DFT (r2SCAN) run on low-density amorphous structure of InGaZnO4 at 4.75 grams per cubic centimetre, O atom (bonded to 1 In and 2 Zn; 3.97 Å from the defect) at interstitial H (charge -1; as a hydroxyl; nearest metals Zn at 2.6 Å, In at 2.8 Å, In at 2.8 Å, Zn at 2.9 Å and Zn at 3.1 Å) (remark: not checked against measurements; a learned potential made the glass; it may ionize in a larger cell; metals trap two of the electrons, and in HSE06 such forms are almost never as stable as charge +1; without the cell's charged background, about 0.2 eV higher per unit of positive charge; with the core hole its sign may differ) finished: initial-state oxygen 1s core-electron binding energy minus its mean value in the film without defects = -0.26 eV, initial-state O 1s core-level binding energy shift relative to the same atom in the defect-free structure = -0.21 eV